Within r2SCAN, tetragonal ZrGeSb (space group P4/nmm) (+2% [001] uniaxial strain) (remark: without LO-TO splitting) is found to have a highest optical phonon frequency at Γ of 206 cm⁻¹.